Simulation summary

HfCo2Si2 (I4/mmm) / DFT-r2SCAN / small-sphere absorption in water over the 400–700 nm range: 17 μm²/μm³ / small-sphere absorption in water over the 700–1350 nm range: 6.3 μm²/μm³
Ga4InZn3Sr2 (P-4m2) / DFT-r2SCAN / small-sphere absorption in water over the 400–700 nm range: 13 μm²/μm³ / small-sphere absorption in water over the 700–1350 nm range: 6.8 μm²/μm³
RuCr4Ta5 (P4/mmm) / DFT-r2SCAN / small-sphere absorption in water over the 400–700 nm range: 9.1 μm²/μm³ / small-sphere absorption in water over the 700–1350 nm range: 4.7 μm²/μm³
Sr2Au2Ga (C2/c) / DFT-r2SCAN / small-sphere absorption in water over the 400–700 nm range: 33 μm²/μm³ / small-sphere absorption in water over the 700–1350 nm range: 5.3 μm²/μm³
Au5Cu4Ge (P4/mmm) / DFT-r2SCAN / small-sphere absorption in water over the 400–700 nm range: 22 μm²/μm³ / small-sphere absorption in water over the 700–1350 nm range: 2.4 μm²/μm³
Au4RhCa5 (P4/mmm) / DFT-r2SCAN / small-sphere absorption in water over the 400–700 nm range: 39 μm²/μm³ / small-sphere absorption in water over the 700–1350 nm range: 5.2 μm²/μm³
Rh4Zr3Mg (R-3m) / DFT-r2SCAN / small-sphere absorption in water over the 400–700 nm range: 13 μm²/μm³ / small-sphere absorption in water over the 700–1350 nm range: 8.2 μm²/μm³
Pt3PdY4 (Pm) / DFT-r2SCAN / small-sphere absorption in water over the 400–700 nm range: 17 μm²/μm³ / small-sphere absorption in water over the 700–1350 nm range: 7.0 μm²/μm³
Zn10Ag2Mg (Fmmm) / DFT-r2SCAN / small-sphere absorption in water over the 400–700 nm range: 7.9 μm²/μm³ / small-sphere absorption in water over the 700–1350 nm range: 1.9 μm²/μm³
Ag2Y3Si4 (C2/m) / DFT-r2SCAN / small-sphere absorption in water over the 400–700 nm range: 16 μm²/μm³ / small-sphere absorption in water over the 700–1350 nm range: 6.1 μm²/μm³
InY2Te4 (Fd-3m) / r2SCAN+rVV10 / small-sphere absorption in water over the 400–700 nm range: 8.6 μm²/μm³ / small-sphere absorption in water over the 700–1350 nm range: 4.8 μm²/μm³
CaSrSi2 (Amm2) / DFT-r2SCAN / small-sphere absorption in water over the 400–700 nm range: 10 μm²/μm³ / small-sphere absorption in water over the 700–1350 nm range: 6.8 μm²/μm³
Al4Pd3Ca2Si (P-4m2) / DFT-r2SCAN / small-sphere absorption in water over the 400–700 nm range: 26 μm²/μm³ / small-sphere absorption in water over the 700–1350 nm range: 4.6 μm²/μm³
Ga3Zn4PtLa2 (P-4m2) / DFT-r2SCAN / small-sphere absorption in water over the 400–700 nm range: 18 μm²/μm³ / small-sphere absorption in water over the 700–1350 nm range: 5.1 μm²/μm³
Ca3CrN3 (P63/m) / DFT-r2SCAN / small-sphere absorption in water over the 400–700 nm range: 14 μm²/μm³ / small-sphere absorption in water over the 700–1350 nm range: 5.2 μm²/μm³
Zn5Au5Ca2 (Pmmm) / DFT-r2SCAN / small-sphere absorption in water over the 400–700 nm range: 31 μm²/μm³ / small-sphere absorption in water over the 700–1350 nm range: 2.7 μm²/μm³